## amorphous InGaZnO4 of low density (5.53 g/cm³), O atom (bonded to 1 In, 1 Ga and 1 Zn; 2.86 Å from the defect) at an O vacancy holding one H (charge -1; as H on metal; the missing O was bonded to 1 In and 2 Ga; nearest metals Ga at 1.6 Å, In at 2.1 Å, Ga at 2.5 Å, Zn at 3.4 Å and In at 3.5 Å)
HSE06 on r2SCAN geometries results
remark: such values missed their lab check; a learned potential made the glass; metals trap two of the electrons, and in HSE06 such forms are almost never as stable as charge +1; includes a lasting rearrangement of the glass
¹⁷O quadrupolar coupling constant C_Q: 5.44 MHz